Computed values

barium indium oxide Ba3In2O6 (I4/mmm) by an optimally tuned hybrid (PBE-based) → tuned share of exact exchange at short range 22.7 %, spread of the Wannier function that it's tuned on 1.44 Å²
pyrochlore Bi2Pt2O7 by an optimally tuned hybrid (PBE-based) → tuned share of exact exchange at short range 16.5 %, spread of the Wannier function that it's tuned on 1.61 Å²